DFT results

| Crystal | Symmetry | System | Theory | Remark | Mean high-frequency relative permittivity | Polarization-averaged long-wavelength refractive index |
|---|---|---|---|---|---|---|
| K2TiTeO6 | #225 | keeping the K2HfTeO6 lattice | LDA+U | doubtful | 5.504 | 2.346 |
| Ca2YAgSe4 | #10 | - | r²SCAN+D3(BJ)-ATM | - | 6.332 | 2.516 |